First-principles data

Ga3MnMg2 (space group R-3m)
functional: DFT (r2SCAN)
maximum atomic magnetic moment μ_max: 3.07 Bohr magnetons
μ_0M_s: 0.00 T
Fermi-level spin polarization magnitude: 0.00 %
FM stabilisation energy against the most favourable competing order: -76 meV per magnetic atom

Sc3TiNi4 (space group P4/mmm)
functional: DFT (r2SCAN)
bulk modulus B_0: 127 GPa

alpha-gallium germanium telluride
functional: DD-r2SCANH with spin-orbit coupling
lowest direct band-to-band transition energy minus band gap in DD-r2SCANH: 0.00 eV

CdZnSn2Sb4 (space group I-4)
functional: r2SCAN+rVV10
modulus of elasticity in shear: 23 GPa
Young's modulus: 60 GPa

AlRh3Sm3 (space group Cmcm)
functional: DFT (r2SCAN)
enthalpy of formation: -0.86 eV/atom

BaSi4O9 (space group P321)
functional: hybrid DFT (HSE06)
calculated smallest direct band-gap energy E_g,dir: 6.45 eV
calculated E_gap with SO coupling: 6.45 eV

Mo2SiO8 (space group P2/c)
functional: hybrid DFT (HSE06)
calculated bandgap energy: 4.06 eV

calcium chromate(VI) (CaCrO4) (space group I41/amd)
functional: a calculation of effective masses (r2SCAN on HSE06's structure, without spin-orbit coupling)
abs(E_c↑ − E_c↓): 0.00 eV
CB to CB+1 separation ΔE at the CBM k-point: 0.40 eV
closest approach in energy of the top valence band to the next lower band around the VBM: 0.06 eV
minimum eigenvalue of the hole effective-mass tensor: 4.09 m₀
highest hole effective mass in any crystal direction: 10.29 m₀
absolute VBM offset between spin channels: 0.00 eV

Ta5N6 (space group P63/mcm)
functional: DFT (r2SCAN)
current spin polarisation (positive for majority spin): 0.00 %
ħω_p (minimum over directions): 2.78 eV
largest plasma energy ħω_p along any direction: 3.57 eV
ρ × λ: 18.0 10⁻¹⁶ Ω m²
product of bulk resistivity and mean free path along the most favourable axis: 13.6 10⁻¹⁶ Ω m²
product of bulk resistivity and mean free path along the least favourable axis: 21.6 10⁻¹⁶ Ω m²

Co2CaO4 (space group Pnma), temperature: 300
functional: DFT (PBEsol)
PBEsol phonon thermal conductivity in the c direction at 300 K from the Boltzmann transport equation: 15.39 W/mK

Ti6C5 (space group P-3m1), (0001) surface plane
functional: DFT (PBEsol)
WF: 4.65 eV

Al2GaP3 (space group Cc)
functional: DFT (r2SCAN)
lattice thermal conductivity along the a axis at 300 K from the Boltzmann transport equation with r2SCAN: 38.39 W/mK
κ_ph(300 K) parallel to b from the Peierls–Boltzmann equation at the r²SCAN level: 35.36 W/mK
c-axis phonon thermal conductivity κ_ph at T = 300 K (Boltzmann transport equation, r²SCAN meta-GGA): 39.93 W/mK
r2SCAN BTE mean free path Λ_50 at 50% thermal conductivity accumulation at 300 K: 364.0 nm
average lattice thermal conductivity κ_L at 300 K without isotope scattering (Boltzmann transport equation, r2SCAN): 38.65 W/mK
Γ_4ph/Γ_total of heat-carrying phonons at 300 K (r2SCAN, BTE): 4.9 %